{"formula": "MoWB", "sg": "Cmcm", "xc": "PET-MAD-S 1.6 (machine-learned potential)", "formation energy from the elements [eV atom⁻¹]": -0.31}
{"formula": "PbSn₂Se₃", "sg": "C2/m", "xc": "PET-OMAD-S (machine-learned potential)", "average volume per atom [Å3/atom]": 27.0}
{"formula": "Sr₂CaWO₆", "sg": "C2/m", "xc": "hybrid DFT (HSE06)", "average electron effective mass [m_0]": 0.95}
{"formula": "CdGe₂As₂", "sg": "R3̄m", "xc": "r2SCAN+rVV10", "remark": "without LO-TO splitting", "ω_max(Γ) [cm⁻¹]": 214}
{"formula": "Au₂AgZn", "sg": "P4/mmm", "xc": "r2SCAN-L", "formation energy from the elements [eV atom⁻¹]": -0.14}
{"formula": "BaTiAs₂O₈", "sg": "P3̄m1", "xc": "PET-OMAD-S (machine-learned potential)", "elastic constant C44 [GPa]": 34.70, "VRH Poisson's ratio": 0.315, "v_L (polycrystal) [km s⁻¹]": 4.991, "speed of sound (shear waves, polycrystal) [km s⁻¹]": 2.592, "θ_D from the mean sound velocity [K]": 346.8}
{"formula": "Al₅InAs₆", "sg": "P3̄1m", "case": "-1% uniaxial strain along [1-100]", "xc": "PET-OMat-S (machine-learned potential)", "min. optical phonon freq. at Γ (imag. as negative) [cm⁻¹]": 51.22}
{"formula": "ScTa₂Ru₃", "sg": "P4/mmm", "xc": "LAK", "D(E) averaged from about 0.2 eV below to about 0.2 eV above E_F [states/eV per atom]": 0.609}